Calculated properties

SnSiC in No. 164, uniaxial strain ε = +1.5% along [1-100]
functional: GGA-PBEsol
volume: 17.8 Å³ per atom